Task: estimate the r2SCAN on r2SCAN+rVV10 geometries result for an O atom (bonded to C and Hf; one of 2 alike) of intact adsorbed Hf(OtBu)4 on hydroxylated (-111) surface of monoclinic HfO2 with 2.3 terminal and 2.3 bridging OH groups per nm² (surface coverage 0.57 nm⁻²).
Answer: Bader charge of O (ground state) -1.21 e, Bader charge of O (with the core hole, counting its charge) -0.71 e, adsorbate's gain of Bader electrons with the core hole (which overstates the charge transfer) 0.16 and range of the initial-state O 1s shifts over the like atoms (highest less lowest) 0.34 eV

Q: What does r2SCAN on r2SCAN+rVV10 geometries give for an O atom (in Cl2HHfO; bonded to H and Hf, and to Zr of the surface) of the adsorbed product of the step O-HfCl3* + H2O → O-HfCl2(OH)* + HCl (earlier: HfCl4 binds at O-H and loses Cl as HCl) on hydroxylated m-ZrO2(001) at a bridging OH coverage of 7.5 nm⁻² (surface coverage 0.93 nm⁻²) (remark: the product may have lower forms)?
A: The Bader charge of O (ground state) is -1.32 e, the Bader charge of O (with the core hole, counting its charge) is -0.80 e and the adsorbate's gain of Bader electrons with the core hole (which overstates the charge transfer) is 0.22.

Q: What does r²SCAN give for Y substituting for La neighboring the O vacancy in hexagonal La2O3 (P-3m1) (charge -2, on the O site with 6 La at 2.73 Å, atom: O with 1 Y at 2.35 Å and 3 La at 2.36 to 2.50 Å, 2.3 Å from the defect) (remark: leaves out electrons in basins with no nucleus)?
A: The Bader charge of O (ground state) is -1.41 e and the change in the Bader charge of O (from the perfect crystal) is -0.05 e.

Q: What does r2SCAN on r2SCAN+rVV10 geometries give for a surface O atom (bonded to H and Si, and to Y of the adsorbate; donating an H bond to O; 0.1 Å above the adsorbate-free surface's top heavy atom) beside intact adsorbed Y(EtCp)3 on α-cristobalite SiO2(101) with 4.9 Q³ silanols/nm² (surface coverage 0.61 nm⁻²)?
A: The Bader charge of O (ground state) is -1.50 e and the Bader charge of O (with the core hole, counting its charge) is -0.92 e.